CsCl-type NiAl bicrystal with P-for-Al substitution at its Σ5 (310)[001] symmetric tilt boundary, 3.86 solutes per nm² of boundary by r2SCAN (remark: the solute changed the boundary's structure) → smallest distance between an phosphorus atom and any nickel atom 2.22 Å, smallest distance between an phosphorus atom and any aluminum atom 2.39 Å, Q_Bader of solute P -0.89 e, extra boundary-normal displacement of the grains compared with the clean boundary (positive = expansion) -0.15 Å